Simulation summary

Cs2 Eu1 H4 (I4/mmm, tetragonal) by HSE06 => calculated band-gap energy 2.06 eV
vanadium monoarsenide (P-6m2, hexagonal) by r2SCAN => heat of formation -0.51 eV per atom